Simulation summary

| Compound | Theory | Remark | log10(k_d/s⁻¹) for desorption at 200 °C | log10(k_d/s⁻¹) for desorption at 300 °C | log10(k_d/s⁻¹) for desorption at 400 °C |
|---|---|---|---|---|---|
| CH3CH(CH3)NCCH2/NiSi(010) (Ni/Si-terminated, axis convention b < a < c) | detailed balance with unit sticking on rev-vdW-DF2 | this method missed its lab check on binding energies | -10.9 | -5.6 | -2.0 |
| Al(C2H5)2I adsorbed on η2-CuAl(001) terminated by Al and Cu (axes b < c < a) | detailed balance with unit sticking on r2SCAN+rVV10//rev-vdW-DF2 | the same calculation in rev-vdW-DF2 missed its lab check on binding energies | -3.3 | 0.4 | 2.9 |